According to transition-state theory on HSE06-D3(BJ)//r2SCAN+rVV10, H2 adsorbed on amorphous SiO2 with 4.1 OH per nm², carrying the product of O-H* + Mo(C6H6)2 → O-Mo(C6H6)(C6H6·H)* (1.45 nm² surface unit cell) (remark: not checked against measurements; one patch of a glass that a learned potential made; the precursor's own reaction is doubtful; the slab has a lower form) has a log10 of the rate constant of molecular desorption in s⁻¹ (350 °C) of 13.1 and a log10 of the rate constant of molecular desorption in s⁻¹ (450 °C) of 13.1.